Calculated properties

| Compound | Space group | lab value | Theory | Formation energy [eV per atom] |
|---|---|---|---|---|
| LiBeF3 | R-3 | LiBeF3 (phase not stated): formation enthalpy = -394.8 kcal/mol, or -3.424 eV/atom (298 K) | r2SCAN+rVV10 | -3.35 |
| AuPO4 | C2/c | - | r2SCAN+rVV10 | -1.45 |
| Cu2CdO2 | I41/amd | - | HSE06 hybrid DFT | -0.63 |
| LaPt2Sn2 | P4/nmm | - | r2SCAN meta-GGA | -0.98 |
| Zr3Ga | I-4 | - | DFT (PBE) | -0.32 |
| La2AlSi3 | Imm2 | - | r2SCAN+rVV10 | -0.74 |
| KNaCa2(BO3)2 | P-6 | - | r2SCAN meta-GGA | -2.75 |
| SrPt3Si | P4mm | - | r2SCAN meta-GGA | -0.99 |
| KSmTe2 | R-3m | - | r2SCAN+rVV10 | -1.67 |
| TlSr2FeO5 | P4/mmm | - | r2SCAN meta-GGA | -2.09 |
| Ba2PbWO6 | Fm-3m | - | HSE06 hybrid DFT | -2.29 |
| K2SnGeSb2 | R3m | - | r2SCAN+rVV10 | -0.37 |